First-principles data

Formula, Symmetry, System, Method, Remark, Effective mass of electrons [mₑ], measured
Ge2 Hf1 O6 Ti1, "Fm3̄m, #225", -, RPBE, -, 0.28, -
CsKHCl, P4mm, +1.2% uniaxial strain along [001], DFT (PBEsol), -, 0.86, -
AlTaO₄ (aluminum tantalate), "Cmc2₁, #36", under 6 GPa, DFT (PBEsol), -, 2.02, -
alpha-quartz silica, "P3₁21, #152", (0001) in-plane biaxial strain of -0.75%, DFT (PBE), -, 0.50, "SiO2 (amorphous): electron mass = 0.5 m_e (film, tunnelling effective mass, thermally grown thin oxide, Fowler-Nordheim tunnelling)"
Al2 Lu1 O6 Y1, "I4̄2m, #121", -, DFT (PBEsol), -, 0.70, -
cadmium chromium sulfide thiospinel, -, (001) in-plane biaxial strain of +2.25%, DFT (r2SCAN), -, 0.30, -
O6 Sn1 Sr2 Zr1, "P4/m, #83", (001) in-plane biaxial strain of +2%, DFT (PBEsol), -, 0.43, -
Mg1 O6 Zn1 Zr2, "Cm, #8", -, rSCAN, doubtful, 1.70, -
Ge1 N8 Si5, "Pm, #6", -, GFN1-xTB (tight binding), -, 0.88, -
Ga3 In1 N4, "P6̄m2, #187", -, DFT (PBE), -, 0.10, -
Hf1 O5 W1, "Pmn2₁, #31", -1.5% uniaxial deformation along [001], DFT (r2SCAN), -, 0.84, -
Cs1 O1 Rb1, "F4̄3m, #216", -, DFT (PBE), -, 0.34, -
Ca1 Mg1 O8 W2, "I4̄, #82", -, DFT (PBEsol), doubtful, 2.42, -
Cs1 F2 Rb1, "P4/mmm, #123", -, r2SCAN+D3(BJ), -, 0.45, -
Mg2 N4 Si1 Sn1, "Aem2, #39", -, DFT (PBEsol), -, 0.24, -
In3 N6 Sc2 Y1, "C2/m, #12", (010) in-plane biaxial strain of +1.5%, revTPSS, -, 0.19, -
Cl9 K3 Sb2, "P321, #150", (0001) in-plane biaxial strain of +3%, DFT (r2SCAN), -, 0.96, -
K2NiF4-type Sr₂MnO₄, -, -, DFT-LDA, doubtful, 0.40, -
Hf1 P2 S6, "Fdd2, #43", -, DFT (r2SCAN), doubtful, 1.84, -
Pt2 S2 Se4 Ti1, -, "ultrathin sheet, +2% uniaxial strain along the shortest lattice vector", SCAN, -, 1.13, -
Cu2InGaO4, P-3m1, +1% uniaxial strain along [0001], DFT (PBEsol), -, 0.45, -
LaTaO4, Cmc21, +1.2% shear strain between [100] and [010], DFT (PBE), doubtful, 1.19, -
Li2SbNbO6, R3, -, DFT (PBE), -, 0.71, -
YAlO₃ (yttrium orthoaluminate), "R32, #155", -, r2SCAN+rVV10, -, 0.53, -
Mg2TiSiO6, R3, +0.8% biaxial strain in the (10-10) plane, mBJ, doubtful, 3.66, -
Hf3 O8 Ti1, "I4̄2m, #121", -, DFT (PBEsol), -, 2.92, -
Ga1 In1 O3, "Cm, #8", +0.8% uniaxial deformation along [001], DFT (PBEsol), -, 0.18, -
Li₂MgGeO₄ (lithium magnesium germanate), "C2/m, #12", -, PBE+D3(BJ), -, 0.41, -
Hf1 O6 Pb1 Sr1 Ti1, "Pmmm, #47", (001) in-plane biaxial strain of +3%, DFT (PBEsol), -, 0.72, -
Cl2 Nb1 S2, "C2/m, #12", "-3.6% [001] uniaxial strain, lateral dimensions fixed", WC, doubtful, 0.85, -
ZB indium phosphide, -, -, DFT (r2SCAN), -, 0.07, electron mass = 0.077 m_e (at Γ)
Li3 Na3 P2, "P3m1, #156", -, DFT (r2SCAN), doubtful, 0.43, -